{"compound": "Ga₂SeTe₂", "space_group": "R3m", "method": "rev-vdW-DF2", "E_form [eV per atom]": -0.24}
{"compound": "CaIn2Si2", "space_group": "P4mm", "method": "TPSS", "remark": "doubtful: it includes the strain energy of another functional's geometry", "E_form [eV per atom]": 0.06}